DFT results

Calculations on the adsorption system MoO(N(CH<sub>3</sub>)<sub>2</sub>) on molybdenum (321) with rev-vdW-DF2 yield a net Bader charge on the adsorbate of -1.04 e, a work function change on adsorption (one adsorbate per 1.11 nm²) of -0.46 eV and a highest harmonic wavenumber of the adsorbate of 2973 cm-1.
With rev-vdW-DF2, we obtain for H<sub>2</sub> on Cp-precovered Ru(0001) (1.3 Cp/nm²) (1.59 nm² surface supercell) a net Bader charge on the adsorbate of -0.08 e, a work function change on adsorption of -0.08 eV and a highest harmonic wavenumber of the adsorbate of 2127 cm-1.